DFT results

Calculations on a recoiling O atom in InGaZnO4 (layered, Ga/Zn-ordered structure, axes b < a < c, bonded to 3 In and 1 Zn, 182-atom cell at 0 K, kicked about 3° off [010], 43° from pointing at a bonded neighbour, on a line that passes 0.2 Å from the O atom 3.3 Å ahead, one trajectory after a recoil of 14.3 eV) with r2SCAN molecular dynamics (remark: may be off, as a trajectory didn't conserve energy well) yield a time of maximum potential energy of 104.8 fs, a distance of the primary knock-on atom (PKA) from its initial position when the potential energy is highest of 3.81 Å, a d_min(Ga–Ga) reached in the cell of 2.92 Å, a minimum Ga–In distance reached in the cell of 3.26 Å, a minimum Ga–O distance reached in the cell of 1.56 Å and a minimum Ga–Zn distance reached in the cell of 2.90 Å.